[r²SCAN-L] BaC2NiO6 in R-3m (remark: not the ground state; doubtful: it includes the strain energy of another functional's geometry): formation energy from the elements = -1.80 eV per atom
[GAM] Ga2InN5Sc2 in P-1, P-1 ordering, 44% unlike pairs (remark: doubtful: it includes the strain energy of another functional's geometry): formation energy from the elements = -0.18 eV per atom
[PET-MAD-S 1.6+D3(BJ) (machine-learned potential)] AgAlP2S5Se in P1: formation energy from the elements = -0.58 eV per atom
[rev-vdW-DF2] HfS3SeZr in Cm: formation energy from the elements = -1.63 eV per atom
[PET-OMat-S (machine-learned potential)] Mg3Ni4Sr2Zn3 in P2/m: formation energy from the elements = -0.16 eV per atom
[HSE06 hybrid DFT] ScTa3 in Fm-3m: formation energy from the elements = 0.24 eV per atom
[HSE06 hybrid DFT] cadmium hafnate (CdHfO3) in R32, R3 ordering, 12% unlike pairs: formation energy from the elements = -2.50 eV per atom
[PET-MAD-S 1.6 (machine-learned potential)] GeLi2MgS4 in I-4: formation energy from the elements = -1.23 eV per atom
[PET-OMAD-S (machine-learned potential)] Al2In2N7Sc3 in R3m: formation energy from the elements = -1.17 eV per atom
[PET-OMAD-S (machine-learned potential)] Pb2SSe3Zn2 in P3m1: formation energy from the elements = -0.45 eV per atom
[r2SCAN meta-GGA] Y4BSeS2 in Imma, Imma order with 46% unlike pairs: formation energy from the elements = -1.83 eV per atom
[DFT-LDA] HfNbSTe3 in P3m1 (remark: doubtful: it includes the strain energy of another functional's geometry): formation energy from the elements = -0.73 eV per atom
[MACE-MPA-0 (machine-learned potential)] La3LuO in Pm-3m: formation energy from the elements = -1.20 eV per atom
[r2SCAN meta-GGA] Al2Co in Fm-3m: formation energy from the elements = -0.22 eV per atom
[DFT (PBEsol)] Ruddlesden–Popper K3Cd2F7 in I4/mmm: formation energy from the elements = -2.46 eV per atom
[MACE-MPA-0 (machine-learned potential)] Hg2MgTe4Zn in R3m: formation energy from the elements = -0.43 eV per atom
[HSE06 hybrid DFT] HfMoS2Te2 in P3m1 (remark: doubtful: it includes the strain energy of another functional's geometry): formation energy from the elements = -0.76 eV per atom
[DFT-LDA] AsKNaRb in P63mc: formation energy from the elements = -0.40 eV per atom
[DFT (PBEsol)] Al6NbW in Cmmm: formation energy from the elements = -0.27 eV per atom
[DFT (PBEsol)] Ge6Ni5Pd3Sn2Sr4 in Fmm2: formation energy from the elements = -0.57 eV per atom
[r2SCAN meta-GGA] Cu2La3Li4 in C2/m: formation energy from the elements = 0.02 eV per atom
[TM] Bi6S2Se4Te3 in Cm (remark: doubtful: it includes the strain energy of another functional's geometry): formation energy from the elements = -0.33 eV per atom
[r2SCAN meta-GGA] Al4GaPt in P4/mmm: formation energy from the elements = -0.54 eV per atom
[DFT (PBEsol)] Mo5Nb6Pt in Immm: formation energy from the elements = -0.21 eV per atom